DFT results

* Sr<sub>2</sub>MgGa<sub>2</sub>As<sub>4</sub> (C2/m): DFT (r2SCAN) average distance from Sr to its 7 nearest neighbors 3.265 Å
* Sr<sub>3</sub>PbCu<sub>2</sub>O<sub>6</sub> (C2): DFT (r2SCAN) average distance from Sr to its 7 nearest neighbors 2.598 Å, average distance from Pb to its 7 nearest neighbors 2.616 Å
* BaSrMgGa<sub>2</sub>As<sub>4</sub> (Cm): DFT (r2SCAN) average distance from Sr to its 7 nearest neighbors 3.306 Å, average distance from Ba to its 7 nearest neighbors 3.360 Å
* BaSr<sub>2</sub>RuO<sub>5</sub> (Imm2): DFT-PBEsol average distance from Sr to its 7 nearest neighbors 2.683 Å